compound; symmetry; system; theory; lattice thermal conductivity along [001] at 300 K obtained by solving the BTE with r2SCAN force constants [W/(m K)]
ordered Sc0.2Al0.8N; R3m, #160; temperature: 300, grain: 20; r2SCAN; 38.00